DFT results

formula, space group, case, theory, remark, result
Ba2 Cu2 Na3, R-3m, spin-orbit: if heavy, r2SCAN, -, "300 K resistivity of 8-nm-wide square nanowires from r2SCAN, corrected for spin-orbit interaction where applicable 65.1 μΩ cm"
Cr1 O8 S2 Tl1, C2/m, -, a symmetry test for piezoelectricity, -, "maximum energy harvesting figure of merit e31,f²/ε 0.0 GPa; dh 0.0 pC/N; max. piezoelectric shear coefficient d_shear 0.0 pC/N; k²_max (thickness-shear mode) 0.0 %"
La5Au2, C2/c, -, r2SCAN, -, shear modulus μ 13 GPa; Young's modulus 35 GPa
BaPdCd2, Cmcm, -, r²SCAN with the coupling to phonons, -, Sommerfeld constant from r2SCAN with any spin-orbit coupling correction included 6.74 mJ/(mol K²)
Cu1 In1 Se4 Zn2, I-42m, temperature: 300, PBEsol, -, "κL in the highest-conductivity direction (BTE, PBEsol, 300 K) 9.29 W/m·K; average κL at room temperature without isotope scattering (PBEsol, phonon BTE) 9.37 W/m·K; PBEsol-BTE ratio of four-phonon to total scattering for heat-transporting modes at room temperature 16.5 %; mean free path at which the normalised cumulative κph reaches 0.5 at room temperature in PBEsol BTE calculations 147.9 nm; κL along a at room temperature (PBEsol, phonon BTE) 9.29 W/m·K; BTE-calculated LTC parallel to the b axis at room temperature using the PBEsol functional 9.29 W/m·K"
Br1 Nd1 Pd1, P-3m1, -, r²SCAN+rVV10, 4f moments left out, net magnetic moment μ 0.00 μ_B/atom
Ag2 Hg1 Se2, P21/c, -, HSE06, -, calculated bandgap 0.88 eV
ordered Sr0.25Ca0.75HfO3, Pm, -, HSE06, -, cell volume per atom 13.0 Å³ per atom
Al7 Sr2 Zn1, P-4m2, -, r2SCAN, -, heat of formation -0.27 eV/atom
Co1 Fe4 O8 Zn1, F-43m, -, r²SCAN+U, -, theoretical density 5.23 g/cc; energy relative to competing phases 6 meV atom⁻¹
La1 Mg2 Ni9, R-3m, -, r2SCAN, -, maximum atomic magnetic moment μ_max 0.45 μ_B; volume magnetization μ0M 0.23 T; Fermi-level spin polarization magnitude 50 %; energy by which FM order is favored over the best competing order 12 meV per magnetic atom
BaHgO2, R-3m, "temperature: 300, bands: hse06, carriers: electrons, doping: 19", r²SCAN's bands fitted to HSE06's (without spin-orbit coupling), -, HSE06 energy gap Eg of the underlying band structure 3.99 eV
LiVF5, C2/c, -, HSE06, -, calculated direct gap Eg^dir 3.19 eV
BaLa2Ru, R-3m, -, r2SCAN, -, heat of formation -0.15 eV/atom
MoGeSi, P3212, -, r2SCAN, -, increase in Raman shift of the highest-energy Raman-allowed mode under a linear compression of 1% 15.7 1/cm
Ca3 Ga2 N4, C2/c, -, r2SCAN, -, "a-axis lattice thermal conductivity at room temperature (r2SCAN, phonon BTE) 4.48 W/m·K; b-axis lattice thermal conductivity at room temperature from the Boltzmann transport equation with r2SCAN 4.42 W/m·K; lattice thermal conductivity κL in the c direction at room temperature from the phonon BTE with the r2SCAN functional 5.24 W/m·K; phonon mean free path at which the normalized cumulative κL reaches 0.5 (BTE with r2SCAN, T = 300 K) 39.6 nm; direction-averaged phonon thermal conductivity of the isotopically pure crystal at room temperature from the Boltzmann transport equation with r2SCAN 4.75 W/m·K; proportion of heat-carrying phonon scattering due to four-phonon interactions in an r2SCAN BTE calculation at room temperature 10.1 %"
Ce1 Hf3 O8 (001), P1, -, r2SCAN, -, surface energy γ 1.36 J/m^2
CdI2-type silicon disulfide, P-3m1, -, r²SCAN+rVV10, -, "a-axis lattice thermal conductivity at room temperature (r2SCAN, phonon BTE) 35.60 W/m·K; b-axis lattice thermal conductivity at room temperature from the Boltzmann transport equation with r2SCAN 35.60 W/m·K; lattice thermal conductivity κL in the c direction at room temperature from the phonon BTE with the r2SCAN functional 2.95 W/m·K; phonon mean free path at which the normalized cumulative κL reaches 0.5 (BTE with r2SCAN, T = 300 K) 30.0 nm; direction-averaged phonon thermal conductivity of the isotopically pure crystal at room temperature from the Boltzmann transport equation with r2SCAN 25.05 W/m·K; proportion of heat-carrying phonon scattering due to four-phonon interactions in an r2SCAN BTE calculation at room temperature 3.4 %"
Li2BaPt, Pmmn, -, r2SCAN, -, "signed spin polarisation of the current (majority +, minority −) 0.00 %; ωp,min over all directions 2.04 eV; largest plasma energy ħω_p along any direction 2.41 eV; ρλ product 43.1 10⁻¹⁶ Ω m²; best-axis ρλ product 39.3 10⁻¹⁶ Ω m²; ρλ along the worst axis 49.5 10⁻¹⁶ Ω m²"
Cu2BeSnTe4, I-4, -, "AMSET without the carriers' screening of phonons (r²SCAN's bands fitted to HSE06's, with spin-orbit coupling)", -, "Fröhlich scattering fraction for holes in the impurity-free crystal at 600 K 87 %; ratio of the maximum p-type power factor along the best axis to the worst-axis power factor at the same carrier concentration (AMSET, 600 K) 1.0; maximum p-type power factor along the best axis at 600 K from AMSET 38.5 μW/(cm K²); AMSET-predicted p-type electrical conductivity at a carrier density of 10¹⁹ cm⁻³ and T = 600 K 163 S/cm; AMSET carrier mobility at a p-type doping level of 10¹⁹ cm⁻³ and T = 600 K 102 cm2/V·s"
ordered Hf0.5Zr0.5W2, F-43m, -, r2SCAN, -, shear modulus μ 97 GPa; Young's modulus 255 GPa
Pd4Cu3Al2, P-3m1, (01-11) surface, r2SCAN, -, E_vac − EF 4.48 eV
Pb3O4, Pbam, -, r2SCAN, -, net magnetic moment μ 0.00 μ_B/atom
Ag1 Cu3, P4/nmm, -, "r²SCAN, at 300 K with vibrations", -, vibrationally corrected r²SCAN volume at room temperature 13.15 Å³ per atom